First-principles data

HSE06 run on PbCd2SeTe2 (P3m1), P = 1 GPa finished: conduction-band effective mass = 0.69 m_0
r²SCAN+D4 run on 2H-gallium monosulfide, uniaxial strain ε = +1.5% along [11-20] finished: conduction-band effective mass = 0.47 m_0
HSE06+D3(BJ) run on C18H16N2O4 (P-1), P = 4.5 GPa finished: conduction-band effective mass = 2.29 m_0
PBEsol+D3(BJ) run on aluminium monotelluride (AlTe) (C2/m) finished: conduction-band effective mass = 0.29 m_0
MGGAC run on HgInTeI (P3m1), biaxial ε_∥ = -1.6%, (0001) plane (remark: doubtful) finished: conduction-band effective mass = 0.51 m_0
PBEsol run on SrAu2SnSe4 (I222) (remark: doubtful) finished: conduction-band effective mass = 0.46 m_0
rVV10 run on C5FeSe5 (C2/c) finished: conduction-band effective mass = 2.81 m_0
mBJ run on CaPdO3 (P6_3/mmc) finished: conduction-band effective mass = 1.28 m_0
r2SCAN run on ordered Si0.5Ge2.5N4 (Pm), shear strain of +5.4% between the [001] and [010] directions finished: conduction-band effective mass = 0.29 m_0
r2SCAN run on silicon dioxide (SiO2) (P2_1) finished: conduction-band effective mass = 0.55 m_0; vs expt.: SiO2 (amorphous): electron mass 0.5 m_e (film, tunnelling effective mass, thermally grown thin oxide, Fowler-Nordheim tunnelling)
r2SCAN run on InPS3Se (P1) (remark: doubtful) finished: conduction-band effective mass = 1.10 m_0
r²SCAN+D3(BJ) run on CI2Se4 (Pna2_1) (remark: doubtful: it relaxed to a cell whose proportions differ from the given one's by over 8%) finished: conduction-band effective mass = 0.51 m_0